alpha-quartz silicon dioxide [P3_221], oxygen interstitial adjacent to a substitutional germanium impurity at the silicon site, charge +1, spin 1/2, about C1 symmetry, nucleus: Si with 4 O at 1.61 to 1.64 Å, 3.22 Å from the atom with the most spin by r²SCAN on HSE06 geometries → Voronoi spin population of the atom 0.000 electrons
aluminium antimonide, ruthenium interstitial by DD-RSH-CAM (remark: a lower state may be missing; this method missed its lab check) → highest stable charge state 1 e
Ga2O3 in the amorphous phase, O atom (bonded to 3 Ga; 3.00 Å from the defect) at an O vacancy holding one H (charge +1; as H on metal; the missing O was bonded to 3 Ga; nearest metals Ga at 1.8 Å, Ga at 2.0 Å, Ga at 2.9 Å, Ga at 3.0 Å and Ga at 3.4 Å) by HSE06 on r²SCAN geometries (remark: such values missed their lab check; a learned potential made the glass) → electric quadrupole coupling constant C_Q of the O-17 nucleus 4.44 MHz
amorphous Ga-Zn oxide (Ga:Zn = 5:1), O atom (neighbours Ga at 1.97 Å (which has 5 O), Ga at 1.97 Å (5 O), Ga at 2.03 Å (4 O), Zn at 2.14 Å (5 O); 2.9 Å from the defect) at an O vacancy (charge +1; the missing O was bonded to 2 Ga and 2 Zn; nearest metals Ga at 2.0 Å, Ga at 2.1 Å, Zn at 2.5 Å, Zn at 2.7 Å and Ga at 3.1 Å) by r2SCAN (remark: not checked against measurements; a learned potential made the glass; this form is never the stable one in HSE06) → contact hyperfine parameter for O-17 -109 MHz, ¹⁷O hyperfine coupling Axx (smallest-magnitude principal value) -98.0 MHz, principal ¹⁷O hyperfine coupling constant of intermediate magnitude -98.0 MHz, ¹⁷O hyperfine tensor eigenvalue of greatest magnitude -131 MHz
oxygen vacancy in TaN(001)/a-Al2O3/TaN(001) stack with 4.8 extra O atoms per nm², 5.7 Å from the electrode's outer plane at interface 2, in the amorphous Al2O3, at a site bonded to 3 Al, 8.0×10¹³ per cm² by LAK (remark: one site in one model; unstable Bader basins) → Bader electrons gained by the electrode from the defect -0.01
clean (110) surface of Al0.5Ga0.5As, reaction PH3(g) → PH2* + H* (dissociative adsorption; PH2 goes to the Ga atom and H to the As atom) at two bonded surface atoms (bare Ga and bare As), 1.36 nm² cell by rev-vdW-DF2//r²SCAN+rVV10 (remark: not checked against measurements; one random arrangement of the alloy) → adsorption energy of the reactant before it reacts (negative values mean binding) -0.68 eV, E_rxn (product vs. separated reactants) -0.39 eV
monoclinic hafnium dioxide, substitutional phosphorus impurity at the oxygen site, charge +1, on the O site with 3 Hf at 2.04 to 2.14 Å by r2SCAN → Bader atomic charge at a single O site (distance to defect centre: 2.1 Å) -1.37 e, mean Bader charge per atom for 2 Hf atoms lying 2.3 Å from the defect center 2.49 e, Bader atomic charge at a single Hf site (distance to defect centre: 2.7 Å) 2.61 e, O QTAIM charge (single atom, 2.7 Å from the defect centre, lower-valued of 2 site types there) -1.36 e, q_Bader(O) for one atom 2.7 Å from the defect center (higher of 2 distinct values at this distance) -1.29 e, Bader atomic charge at a single O site (distance to defect centre: 2.8 Å) -1.31 e
Mn atom at the Σ3 twist boundary on the (110) plane of bcc Mo, one solute atom per 0.84 nm² by r2SCAN (remark: not checked against measurements) → solute energy at the most stable free-surface site on either side of the fracture, relative to substitutional solution in bulk Mo (negative = segregates) -0.61 eV
amorphous gallium zinc oxide (Ga:Zn = 1:2 in atomic ratio) with interstitial hydrogen, charge -1, with H bonded to Ga at 1.72 Å, Zn at 1.73 Å, and 2.50 Å from the nearest O by r2SCAN (remark: a learned potential made the glass; this method's wavenumbers just missed their lab check) → highest harmonic vibrational frequency of H 1517 cm-1, Bader charge on H -0.47 e
one chromium atom on a free-standing graphene sheet with a single carbon vacancy, where it lands by r²SCAN+rVV10 → Bader charge on the Cr atom 1.19 e, Hirshfeld magnetic moment of Cr 2.36 μ_B, total magnetisation 2 μ_B, minimum Cr–C separation 1.85 Å
Sc-substituted wurtzite GaN (50% of all cation sites) with neighboring c-plane cation layers filled one by one, stress-free, Ga24Sc24N48 cell by r²SCAN+rVV10 (remark: not checked against measurements) → open-circuit longitudinal sound velocity along the c axis 7.46 km/s
*AlH3Br → *AlH2Br + *H on Al3Ta(110) (Al-terminated) by r²SCAN+rVV10//rev-vdW-DF2 (remark: the same calculation in rev-vdW-DF2 missed its lab check) → intrinsic activation energy of the surface step, from the adsorbed reactant 0.24 eV